r2SCAN+rVV10 gives Pm-3m TlBr(110) grown on P63mc ZnO(11-20) a separation work of 0.564 J m⁻², a shortest interatomic distance across the interface of 2.53 Å and an interfacial dipole of -0.783 eV.